First-principles data

Task: estimate the HSE06 result for orthorhombic HgPbS₂ [Pmc2₁].
Answer: energy of formation -0.3 eV per atom

Q: What does r2SCAN give for cubic HgPb₃Se₄ [P-43m]?
A: The energy of formation is -0.4 eV per atom.

Q: What does vdW-DF-cx give for orthorhombic BN (boron nitride) [Fmm2] (remark: doubtful: it includes the strain energy of another functional's geometry)?
A: The energy of formation is -1.3 eV per atom.
Experiment gives BN (phase not stated) a formation enthalpy of -252 kJ/mol, or -1.31 eV/atom (298 K).

Task: estimate the r2SCAN result for orthorhombic AlGa₂Ir₂Ti₃Zn [Amm2].
Answer: energy of formation -0.7 eV per atom